Computed values

| Crystal | Symmetry | System | Theory | Energy relative to the unstrained cell [meV/atom] | Uniaxial stress, positive in tension [GPa] |
|---|---|---|---|---|---|
| ZnBeS2 | P3m1 | -1% [1-100] uniaxial strain | r²SCAN | 0.680 | -1.204 |